GeO2 in the amorphous state, reaction Ge-O + H2O → Ge-OH + H-O of one molecule with one Ge-O bond, at one 1.75 Å bond picked as typical, with the attacked Ge bonded to 4 O, and the leaving O to 2 Ge at an angle of 122° to the bond, in the product / r²SCAN+rVV10 (remark: a learned potential made the glass; the attacked bond doesn't fully break) / net Bader charge of the germanium atom under attack: 2.54 e / Bader charge q(O) of the leaving atom: -1.28 e / atoms-in-molecules (AIM) net charge of the molecule's oxygen: -1.29 e / Bader charge of the transferred hydrogen: 0.66 e